First-principles data

Within PBEsol, Na2LiCa6N3S3 [C2/m] is found to have an electron effective mass of 0.43 m_0.